Calculated properties

V5Cr in Cmmm, neutral V vacancy (site 1 of 3), 24-atom cell, Cr-rich by PET-OMat-S (machine-learned potential) -> defect formation enthalpy ΔHf 3.1 eV
Hf3Cu6Ga5 in C2/m, neutral Ga vacancy (5-fold site), 28-atom cell, from the pure elements by r²SCAN+SOC (remark: doubtful: it includes the strain energy of another functional's geometry) -> defect formation enthalpy ΔHf 2.2 eV
CaMnNiP2 in I-4m2, #119, neutral vacant manganese site (Vac_Mn), supercell size: 25 atoms, reference: pure elements by LDA (remark: doubtful: it includes the strain energy of another functional's geometry) -> defect formation enthalpy ΔHf 0.7 eV
SrCuInS3 in Cmcm, #63, neutral antisite indium on the strontium sublattice (In_Sr), supercell size: 36 atoms, reference: pure elements by r2SCAN (remark: doubtful: it includes the strain energy of another functional's geometry) -> defect formation enthalpy ΔHf 4.4 eV
YPt2Cu in P4/mmm, #123, neutral antisite yttrium on the copper sublattice (Y_Cu), supercell size: 32 atoms, reference: pure elements by r²SCAN+D3(BJ) -> defect formation enthalpy ΔHf 0.2 eV
ScSeS in C2/m, neutral H interstitial, 36-atom cell, from the pure elements by HSE06 (remark: doubtful: it includes the strain energy of another functional's geometry) -> defect formation enthalpy ΔHf 1.4 eV
BeSe in P4/nmm, neutral Be vacancy, 64-atom cell, Se-rich by MACE-MPA-0+D3(BJ) (machine-learned potential) -> defect formation enthalpy ΔHf 0.9 eV
Mg2CdZnTe4 in Pmm2, #25, neutral antisite zinc on the tellurium sublattice (Zn_Te) (next to 2 Cd and 2 Mg), supercell size: 32 atoms, reference: pure elements by r2SCAN -> defect formation enthalpy ΔHf 3.8 eV
Sn2Ge6SeTe7 in P1, #1, neutral vacant germanium site (Vac_Ge) (site 3 of 6), supercell size: 32 atoms, reference: pure elements by PBEsol -> defect formation enthalpy ΔHf 0.4 eV
Mg2Si in P4/nmm, #129, neutral vacant silicon site (Vac_Si), magnesium-rich, 24 atoms/cell by PBEsol -> defect formation enthalpy ΔHf 0.8 eV
KCd2F5 in Immm, neutral F vacancy (3-fold site), 32-atom cell, from the pure elements by r²SCAN+rVV10 -> defect formation enthalpy ΔHf 5.3 eV
Ba2Au3Si in Pmm2, #25, neutral vacant gold site (Vac_Au) (next to 2 Si), supercell size: 24 atoms, reference: pure elements by LDA (remark: doubtful: it includes the strain energy of another functional's geometry) -> defect formation enthalpy ΔHf 1.7 eV
BaAuGe in P63/mmc, neutral Ge interstitial, 24-atom cell, from the pure elements by HSE06 (remark: doubtful: it includes the strain energy of another functional's geometry) -> defect formation enthalpy ΔHf 0.0 eV
Pt4Cu3 in R3, #146, neutral vacant platinum site (Vac_Pt) (site 2 of 2), copper-rich, 28 atoms/cell by PBEsol -> defect formation enthalpy ΔHf 1.3 eV
La2PbCl2 in P-3m1, #164, neutral interstitial chlorine (Cl_i), supercell size: 30 atoms, reference: pure elements by vdW-DF2 (remark: doubtful: it includes the strain energy of another functional's geometry) -> defect formation enthalpy ΔHf -2.0 eV
MgZn7O8 in C2, #5, neutral vacant zinc site (Vac_Zn) (site 2 of 4), supercell size: 32 atoms, reference: pure elements by HSE06 (remark: doubtful: it includes the strain energy of another functional's geometry) -> defect formation enthalpy ΔHf 7.2 eV
La2ScGe2 in P4/mbm, #127, neutral interstitial lanthanum (La_i), supercell size: 30 atoms, reference: pure elements by PET-MAD-S 1.6 (machine-learned potential) -> defect formation enthalpy ΔHf 2.8 eV
InSbCl6 in P312, neutral O interstitial, 24-atom cell, from the pure elements by r²SCAN+D3(BJ) -> defect formation enthalpy ΔHf 0.6 eV
As2Te5 in C2/m, #12, neutral interstitial tellurium (Te_i), tellurium-rich, 35 atoms/cell by r²SCAN+D3(BJ) (remark: doubtful: it includes the strain energy of another functional's geometry) -> defect formation enthalpy ΔHf 1.3 eV
HgAl2S4 in I-4, neutral Hg-on-S antisite, 35-atom cell, from the pure elements by LDA (remark: doubtful: it includes the strain energy of another functional's geometry) -> defect formation enthalpy ΔHf 3.9 eV
Cd2HgSeTe2 in C2, #5, neutral antisite mercury on the tellurium sublattice (Hg_Te), supercell size: 24 atoms, reference: pure elements by r2SCAN -> defect formation enthalpy ΔHf 1.5 eV
BaAl4Se7 in Pc, #7, neutral interstitial selenium (Se_i), supercell size: 24 atoms, reference: pure elements by vdW-DF-C09 (remark: doubtful: it includes the strain energy of another functional's geometry) -> defect formation enthalpy ΔHf 1.3 eV
LaY2Cu2Al7 in C2/m, neutral Al vacancy (7-fold site), 36-atom cell, from the pure elements by HSE06 (remark: doubtful: it includes the strain energy of another functional's geometry) -> defect formation enthalpy ΔHf 2.3 eV
Hf2SnGeO8 in P2/m, neutral H interstitial, 24-atom cell, from the pure elements by MACE-MPA-0+D3(BJ) (machine-learned potential) -> defect formation enthalpy ΔHf -0.4 eV
Ga7P4As2Sb in Cm, neutral Ga vacancy (site 2 of 7), 42-atom cell, from the pure elements by PBEsol (remark: doubtful) -> defect formation enthalpy ΔHf 3.5 eV
GdFe5 in P6/mmm, #191, neutral vacant iron site (Vac_Fe) (6-fold site), iron-rich, 36 atoms/cell by r2SCAN (remark: doubtful: it includes the strain energy of another functional's geometry) -> defect formation enthalpy ΔHf 1.2 eV
YScO2 in R-3m, #166, neutral vacant scandium site (Vac_Sc), supercell size: 28 atoms, reference: pure elements by PBEsol -> defect formation enthalpy ΔHf 2.8 eV
Hf4Ti2CN5 in P3m1, #156, neutral vacant nitrogen site (Vac_N) (site 1 of 5), supercell size: 48 atoms, reference: pure elements by HSE06 (remark: doubtful: it includes the strain energy of another functional's geometry) -> defect formation enthalpy ΔHf 2.8 eV
CsNiCl3-type CsCdBr3, neutral interstitial cadmium (Cd_i), supercell size: 30 atoms, reference: pure elements by PBEsol -> defect formation enthalpy ΔHf 1.6 eV
Ru2IrNiAl4 in R-3m, #166, neutral vacant iridium site (Vac_Ir), supercell size: 32 atoms, reference: pure elements by BLYP (remark: doubtful: it includes the strain energy of another functional's geometry) -> defect formation enthalpy ΔHf 1.8 eV
BaYMnS4 in P21/m, neutral Mn-on-Y antisite, 28-atom cell, from the pure elements by r²SCAN+rVV10 (remark: doubtful: it includes the strain energy of another functional's geometry) -> defect formation enthalpy ΔHf 4.6 eV
BeZn3SeTe3 in Cm, #8, neutral vacant selenium site (Vac_Se), supercell size: 32 atoms, reference: pure elements by r²SCAN+D4 -> defect formation enthalpy ΔHf 3.9 eV